Calculated properties

## Al3P2As in I-4m2, #119, +0.5% biaxial strain in the (001) plane
HSE06 results
theoretical bandgap: 2.18 eV

## ZnBeSi2As4 in I-42m, #121
LDA results
directionally averaged hole effective mass (harmonic mean): 0.173 mₑ

## NiPdGe in P4/nmm, #129, +1% uniaxial strain along [001]
r²SCAN results
electronic DOS in a window of about ±0.2 eV centered on the Fermi energy: 0.167 states/eV per atom
isotropically averaged Drude plasma energy: 3.339 eV
Drude ħω_p (ab-plane component): 3.381 eV
c-axis Drude plasma frequency: 3.253 eV
directionally averaged resistivity–mean free path product: 28.28 10⁻¹⁶ Ω m²
in-plane ρ0 × λ (⊥ c): 26.64 10⁻¹⁶ Ω m²

## SnGaZr4C2 in P-6m2, #187
r²SCAN results
electronic DOS in a window of about ±0.2 eV centered on the Fermi energy: 0.284 states/eV per atom

## Fr2CuAgTiTe4 in C222
HSE06 results
remark: doubtful: it includes the strain energy of another functional's geometry
mixing enthalpy with respect to C222 Fr2Cu2TiTe4 and C222 Fr2Ag2TiTe4: -0.270 meV/atom

## AlIn3PAs3 in Pmm2, #25, at 2 GPa
PBEsol results
theoretical lowest direct bandgap: 0.421 eV

## Cu3TlO2 in P2, #3
MACE-MPA-0+D3(BJ) (machine-learned potential) results
lowest ω_opt(Γ) (< 0 if imaginary): 24.19 1/cm

## ZnBaH2O2At2 in Cm, #8
LDA results
directionally averaged hole effective mass (harmonic mean): 0.888 mₑ